Calculations on Si substituting for Ni at the (110) twin boundary in MnP-type NiSi (substituting for Ni 2.7 Å from the boundary plane, one antisite atom per 0.68 nm²) with r2SCAN meta-GGA (remark: not checked against measurements) yield a solute segregation energy, referenced to a substitutional site in bulk NiSi (negative values favour segregation) of -0.20 eV.